{"compound": "tetragonal YSi₂", "system": "Zr atom occupying an Y lattice site (ZrY), 1 in 10", "method": "rev-vdW-DF2", "DOS within ~0.4 eV of E_F [states/eV per atom]": 0.428}
{"compound": "intermetallic HfZrSn", "space_group": "Pnma", "system": "neutral Hf-on-Sn antisite defect (HfSn), 24-atom cell", "method": "r2SCAN+SOC", "DOS within ~0.4 eV of E_F [states/eV per atom]": 0.769}
{"compound": "intermetallic PtPd₃In₄", "space_group": "R3", "system": "neutral Pd-on-In antisite defect (PdIn) (next to 6 In, 6 Pd and 1 Pt), 32-atom cell", "method": "HSE12", "DOS within ~0.4 eV of E_F [states/eV per atom]": 0.319}
{"compound": "intermetallic LaCu₄Ga₆", "space_group": "P6̄m2", "system": "neutral La-on-Cu antisite defect (LaCu) (8-fold site), 33-atom cell", "method": "HISS", "DOS within ~0.4 eV of E_F [states/eV per atom]": 0.247}
{"compound": "LaZrTaN3", "space_group": "P21/m", "system": "neutral La vacancy, 24-atom cell", "method": "HSE06 hybrid DFT", "DOS within ~0.4 eV of E_F [states/eV per atom]": 0.250}
{"compound": "LiPdH (lithium palladium hydride)", "space_group": "P4/mmm", "system": "neutral H monovacancy (VH), 48-atom cell", "method": "HISS", "DOS within ~0.4 eV of E_F [states/eV per atom]": 0.102}
{"compound": "TiWSiC₃", "space_group": "P3m1", "system": "N atom occupying a C lattice site (NC) (next to 1 Ti and 3 W), 1 in 12", "method": "HSE06 hybrid DFT", "DOS within ~0.4 eV of E_F [states/eV per atom]": 0.162}
{"compound": "intermetallic VIn₁₅", "space_group": "C2", "system": "far pair", "method": "GGA-PBEsol", "DOS within ~0.4 eV of E_F [states/eV per atom]": 0.540, "spin polarization near E_F [%]": 10.93, "M_tot per cell [μ_B]": 5.569, "largest on-site spin moment [μ_B]": 2.642}
{"compound": "Fe₂CoSnN (iron cobalt tin nitride)", "space_group": "P4/mmm", "method": "HSE06 hybrid DFT", "DOS within ~0.4 eV of E_F [states/eV per atom]": 0.212, "spin polarization near E_F [%]": -13.11, "largest on-site spin moment [μ_B]": 2.654}
{"compound": "Zr₂Ir₃PtSi₄ (zirconium iridium platinum silicide)", "space_group": "P4̄m2", "method": "vdW-DF2", "DOS within ~0.4 eV of E_F [states/eV per atom]": 0.408}
{"compound": "intermetallic La₇In", "space_group": "Fm3̄m", "system": "neutral In-on-La antisite defect (InLa) (next to 2 In and 10 La), 32-atom cell", "method": "GGA-PBEsol", "DOS within ~0.4 eV of E_F [states/eV per atom]": 1.384}
{"compound": "intermetallic Ca₂MgPt₄Al₃", "space_group": "P4̄m2", "system": "neutral Ca monovacancy (VCa), 40-atom cell", "method": "GGA-PBEsol", "DOS within ~0.4 eV of E_F [states/eV per atom]": 0.379}
{"compound": "Pt2B", "space_group": "P63/mmc", "system": "Te substituting for B, 1 in 8", "method": "r2SCAN meta-GGA", "DOS within ~0.4 eV of E_F [states/eV per atom]": 0.408}
{"compound": "intermetallic YPdSn", "space_group": "P6̄2m", "system": "Zr atom occupying an Y lattice site (ZrY), 16.7% Zr", "method": "GGA-PBEsol", "DOS within ~0.4 eV of E_F [states/eV per atom]": 0.377}
{"compound": "intermetallic Ti₁₂AgIn₃", "space_group": "P4/mmm", "system": "neutral Ag-on-In antisite defect (AgIn) (site 2 of 2), 32-atom cell", "method": "mBEEF", "DOS within ~0.4 eV of E_F [states/eV per atom]": 1.295}
{"compound": "intermetallic Ni₃AgCu₄", "space_group": "Pmm2", "method": "optPBE-vdW", "DOS within ~0.4 eV of E_F [states/eV per atom]": 1.033, "spin polarization near E_F [%]": -11.75, "largest on-site spin moment [μ_B]": 0.168}
{"compound": "ordered W₀.₇₅Mo₀.₂₅Mn₂", "space_group": "P3m1", "system": "neutral W-on-Mn antisite defect (WMn) (site 4 of 4), 36-atom cell", "method": "HSE12", "DOS within ~0.4 eV of E_F [states/eV per atom]": 0.693}
{"compound": "Y₆FeTe₂ (yttrium iron telluride)", "space_group": "P6̄2m", "method": "SCAN+rVV10", "DOS within ~0.4 eV of E_F [states/eV per atom]": 0.859, "spin polarization near E_F [%]": 9.41, "largest on-site spin moment [μ_B]": 2.525}
{"compound": "SnGe₄Si", "space_group": "Pm", "system": "neutral Si-on-Sn antisite defect (SiSn) (next to 4 Ge), 24-atom cell", "method": "GGA-PBEsol", "DOS within ~0.4 eV of E_F [states/eV per atom]": 0.075}
{"compound": "Sr₃TiFe₂O₉ (strontium titanium iron oxide)", "space_group": "P3̄m1", "system": "neutral Sr monovacancy (VSr) (site 2 of 2), 45-atom cell", "method": "HSE06 hybrid DFT", "DOS within ~0.4 eV of E_F [states/eV per atom]": 0.032, "spin polarization near E_F [%]": 7.74, "M_tot per cell [μ_B]": 22, "largest on-site spin moment [μ_B]": 3.978}
{"compound": "intermetallic Nb₅W", "space_group": "Cmmm", "system": "neutral Nb monovacancy (VNb) (next to 12 Nb and 2 W), 24-atom cell", "method": "r2SCAN+D3(BJ)-ATM", "DOS within ~0.4 eV of E_F [states/eV per atom]": 1.131}
{"compound": "intermetallic TiWNiCu", "space_group": "P4mm", "method": "r2SCAN meta-GGA", "DOS within ~0.4 eV of E_F [states/eV per atom]": 0.748, "spin polarization near E_F [%]": 11.35, "largest on-site spin moment [μ_B]": 0.612}
{"compound": "CuPt-type AgPd", "method": "SOGGA", "DOS within ~0.4 eV of E_F [states/eV per atom]": 0.496}
{"compound": "intermetallic Sc₅Ga₂Sn", "space_group": "Fmmm", "method": "GGA-PBEsol", "DOS within ~0.4 eV of E_F [states/eV per atom]": 1.099}
{"compound": "FePdNi2N", "space_group": "P4/mmm", "method": "GGA-PBEsol", "DOS within ~0.4 eV of E_F [states/eV per atom]": 0.985, "spin polarization near E_F [%]": -41.64, "largest on-site spin moment [μ_B]": 2.554}
{"compound": "β-Pt₂Si", "method": "PBEsol+SOC", "remark": "doubtful", "DOS within ~0.4 eV of E_F [states/eV per atom]": 0.240}
{"compound": "intermetallic ScPt₁₂Sn₃", "space_group": "P4/mmm", "method": "DFT-LDA", "DOS within ~0.4 eV of E_F [states/eV per atom]": 0.438}
{"compound": "La₂Co₂Si (lanthanum cobalt silicide)", "space_group": "R3̄m", "method": "r2SCAN meta-GGA", "DOS within ~0.4 eV of E_F [states/eV per atom]": 0.967}
{"compound": "HfSnPt₂Se₈ (hafnium tin platinum selenide)", "space_group": "P1̄", "system": "Ga atom occupying a Sn lattice site (GaSn), 1 in 4", "method": "HISS", "DOS within ~0.4 eV of E_F [states/eV per atom]": 0.109}
{"compound": "Ti₂W₃N₅ (titanium tungsten nitride)", "space_group": "P6̄m2", "method": "DFT-LDA", "DOS within ~0.4 eV of E_F [states/eV per atom]": 0.323}
{"compound": "intermetallic Zr₃Cr₈Al", "space_group": "P3m1", "method": "r2SCAN-L", "DOS within ~0.4 eV of E_F [states/eV per atom]": 1.020}
{"compound": "Sr2Cu4GeP3", "space_group": "P-4m2", "system": "neutral P vacancy (5-fold site), 40-atom cell", "method": "HSEsol", "DOS within ~0.4 eV of E_F [states/eV per atom]": 0.206}